First-principles data

HSE06 on r²SCAN geometries gives a Ga atom (bonded to 4 O at 1.84 to 1.89 Å) (the lower in coupling of 2 such) in amorphous Ga-Zn-O with Ga:Zn = 2:1 (quenched structure 4, no defects) (remark: such values missed their lab check; a learned potential made the glass) a quadrupole coupling C_Q of ⁷¹Ga of 10.2 MHz.

DFT-r2SCAN predicts that a Ga atom (neighbours O at 1.78, 1.84, 1.88 and 1.95 Å; nearest metal Ga at 2.76 Å; 2.45 Å from the defect) at an O vacancy (charge +2; the missing O was bonded to 1 In and 2 Ga; nearest metals Ga at 2.1 Å, Ga at 2.4 Å, In at 2.5 Å, Ga at 3.6 Å and Ga at 3.6 Å) in amorphous In-Ga-O with In:Ga = 1:5 (remark: such values missed their lab check; a learned potential made the glass; includes a lasting rearrangement of the glass) has a quadrupole coupling C_Q of ⁷¹Ga of 26.8 MHz and a field-gradient asymmetry η of 0.67.

LAK on r²SCAN geometries predicts that a Ga atom (with a share of the trapped electrons; neighbours O at 1.93, 1.97, 2.04 and 2.25 Å; nearest metal Ga at 2.38 Å; 4.48 Å from the defect) at interstitial H (charge -1; as a hydroxyl; nearest metals Ga at 2.1 Å, Ga at 2.3 Å, In at 2.4 Å, Zn at 2.7 Å and Zn at 3.2 Å) in amorphous In-Ga-Zn-O (In:Ga:Zn = 2:3:1) (remark: such values missed their lab check; a learned potential made the glass; the structure isn't a minimum in HSE06; metals trap two of the electrons, and in HSE06 such forms are almost never as stable as charge +1) has a quadrupole coupling C_Q of ⁷¹Ga of -14.5 MHz and a field-gradient asymmetry η of 0.80.

DFT-r2SCAN predicts that a Ga atom (bonded to 6 O at 1.90 to 2.17 Å) in amorphous In-Ga oxide (In:Ga = 3:1) (defect-free, quenched sample 7) (remark: such values missed their lab check; a learned potential made the glass) has a quadrupole coupling C_Q of ⁷¹Ga of -11.7 MHz and a field-gradient asymmetry η of 0.31.

DFT-r2SCAN gives a Ga atom (bonded to 5 O at 1.83 to 2.28 Å) in amorphous In-Ga oxide (In:Ga = 1:2) (defect-free, quenched sample 6) (remark: such values missed their lab check; a learned potential made the glass) a quadrupole coupling C_Q of ⁷¹Ga of 16.0 MHz and a field-gradient asymmetry η of 0.73.

DFT-r2SCAN gives a Ga atom (bonded to 5 O; 3.18 Å from the defect) at an O vacancy (charge 0; the missing O was bonded to 2 Ga and 1 Zn; nearest metals Ga at 1.4 Å, Ga at 1.6 Å, Zn at 2.3 Å, Ga at 2.8 Å and Ga at 3.2 Å) in amorphous Ga-Zn-O with Ga:Zn = 5:1 (remark: such values missed their lab check; a learned potential made the glass) a quadrupole coupling C_Q of ⁷¹Ga of -11.3 MHz and a field-gradient asymmetry η of 0.49.

HSE06 on r²SCAN geometries gives a Ga atom (bonded to 4 O; 3.45 Å from the defect) at an O vacancy holding two H (charge +2; as one H on metal and a hydroxyl; the missing O was bonded to 1 Ga and 3 Zn; nearest metals Ga at 1.7 Å, Zn at 2.1 Å, Zn at 2.3 Å, Zn at 2.9 Å and Ga at 3.4 Å) in amorphous Ga-Zn-O with Ga:Zn = 1:2 (remark: such values missed their lab check; a learned potential made the glass) a quadrupole coupling C_Q of ⁷¹Ga of 16.5 MHz.

HSE06 on r²SCAN geometries gives a Ga atom (bonded to 4 O; 3.39 Å from the defect) at an O vacancy (charge 0; the missing O was bonded to 2 Ga and 1 Zn; nearest metals Zn at 1.4 Å, Ga at 1.7 Å, Ga at 3.0 Å, Ga at 3.1 Å and Ga at 3.4 Å) in amorphous Ga-Zn-O with Ga:Zn = 1:1 (remark: such values missed their lab check; a learned potential made the glass; the sign means little, as η is near 1) a quadrupole coupling C_Q of ⁷¹Ga of -19.3 MHz.